compound	symmetry	system	experimental value	method	remark	result
silicon carbide (SiC)	No. 8	-	SiC (phase not stated): formation enthalpy -65.3 kJ/mol (298 K, marked uncertain)	PBE	doubtful: it includes the strain energy of another functional's geometry	energy of formation 0.00 eV/atom
BaCr2O8P2	No. 1	-	-	PBE+U	-	energy of formation -2.77 eV/atom
Pt5Rh2Ru7	No. 156	-	-	r2SCAN	-	volume 14.2 Å³/atom
HfO8Zr3	No. 166	-	-	SevenNet-0 (machine-learned potential)	-	volume 11.3 Å³/atom
Cd2CuMn	No. 123	-1.2% biaxial strain in the (001) plane	-	PBE	-	net moment 0.95 μB/atom
AlFeO4V	No. 74	-	-	r2SCAN	-	net moment 0.29 μB/atom
BrCl2Na3	No. 139	+2% biaxial strain in the (110) plane	-	PBEsol	without LO-TO splitting	top optical phonon 200 cm-1
C3MoNb5P3	No. 156	-	-	PET-MAD-S 1.6 (machine-learned potential)	-	lowest optical phonon at the zone centre (negative if imaginary) 70.02 cm⁻¹
FeLaO6Sb2	No. 146	-	-	PET-OMat-S (machine-learned potential)	doubtful: it relaxed to a cell whose proportions differ from the given one's by over 8%	elastic constant C44 12.77 GPa; Poisson's ratio (Hill average) 0.363; longitudinal speed of sound in a polycrystal 4.130 km/s; transverse speed of sound in a polycrystal 1.915 km/s; elastic Debye temperature 247.0 K
CaO6SrTi2	No. 25	-	-	PBE	-	density 4.325 g/cm³; mean distance to the nearest neighbour 2.013 Å; lattice constant a 3.879 Å; lattice constant b 7.755 Å; lattice constant c 4.078 Å; mean distance from the Ti site to its 6 nearest neighbours 1.984 Å
CHfN2Ti2	No. 139	-	-	r2SCAN	-	lattice constant a 3.123 Å; lattice constant c 12.99 Å; density 8.234 g/cm³; mean distance to the nearest neighbour 2.118 Å; shortest distance from Ti to its first shell of neighbours 2.076 Å; longest distance from Ti to its first shell of neighbours 2.209 Å
As2Na2S6Sn	No. 147	-	-	PBEsol	-	calculated band gap 0.88 eV